DFT results

| Compound | Symmetry | System | Functional | Remark | Result |
|---|---|---|---|---|---|
| Sc$_6$Rh$_2$Sn | Immm | (110) surface | r2SCAN | - | work function Φ 3.78 eV |
| Ag$_3$SbTe$_3$ | R-3 | - | HSE06 with spin-orbit coupling where it matters, at 300 K | - | m*$_{DOS}$,h (HSE06) 1.57 m_e |
| Pd$_2$AuH$_2$ | I4/mmm | (001) surface | r2SCAN | - | H$_2$ adsorption energy ΔE$_{ads}$ in the molecular state from r2SCAN -0.09 eV |
| ordered Hf$_{0.5}$Zr$_{0.5}$ | P4/mmm | - | r²SCAN+rVV10 | - | magnetic moment per atom 0.00 μB per atom |
| Ni7TiO16 | P-3m1 | - | r²SCAN+U+rVV10 | - | calculated density 5.01 g/cm³; formation energy with respect to competing phases 199 meV per atom |
| CaCu$_4$Sn$_2$ | I4/mcm | (100) surface | RPBE | - | RPBE adsorption energy of O -0.10 eV; CO adsorption energy (RPBE) -0.51 eV; ΔE(*O) − ΔE(*CO) (GGA-RPBE) 0.41 eV |
| Fe$_3$AlSi$_2$ | P4/mmm | (111) surface, treated as non-magnetic | PBEsol | - | work function Φ 4.80 eV |
| CaAg7(P2O7)4 | C2 | - | r2SCAN | the magnetic order is undecided | magnetic moment per atom 0.02 μB per atom |
| MoAl$_2$ | I4/mmm | - | r2SCAN | the magnetic order is undecided | magnitude of the spin polarisation P at the Fermi energy 15 %; ferromagnetic stabilization energy relative to the lowest competing magnetic order 0.0 meV per magnetic atom |
| Ca$_3$Sn$_2$O$_7$ | Cmc2$_1$ | neutral oxygen vacancy | r2SCAN | - | change in net magnetic moment per vacancy 0.00 μB |
| Sc$_2$Rh$_3$In | R-3m | - | r2SCAN | - | formation energy from the elements -0.66 eV/atom |
| Cr$_8$Hf$_7$MoF$_{48}$ | I4/mmm | - | r²SCAN+U | - | formation energy from the elements -3.45 eV/atom |